Formula, System, Theory, Remark, Result
α-cristobalite SiO2(101) with 4.9 single silanols per nm², "N atom (bonded to 2 C and Al; accepting an H bond from O; one of 2 alike) of intact adsorbed Al(NMe2)3, coverage 0.61 per nm²", r²SCAN ΔSCF on r²SCAN+rVV10 geometries, "not checked against measurements; at best metastable, as a reacted form is lower", N 1s core-level shift vs. N bonded to 2 C and Al in gaseous tris(dimethylamido)aluminum 0.12 eV; initial-state part of the N 1s shift (relative to N bonded to 2 C and Al in gaseous Al(NMe2)3) 0.74 eV; final-state (screening) part of the N 1s shift (relative to N bonded to 2 C and Al in gaseous Al(NMe2)3) -0.62 eV
β-Si3N4(0001) with 6.0 NH2 and 6.0 NH per nm², "N atom (in F4H3MoN2; bonded to H, N and Mo) of the adsorbed product of the step N-MoF5* + N2H4 → N-MoF4(NHNH2)* + HF (earlier: MoF6 binds at N-H and loses F as HF), coverage 0.67 per nm²", PBEsol ΔSCF on r²SCAN+rVV10 geometries, "not checked against measurements; the product may have lower forms; less sure, as electrons probably drifted into a level that the hole pulls down", "BE(N 1s) − BE(N 1s, N bonded to 2 H and N in N2H4 gas) -2.89 eV"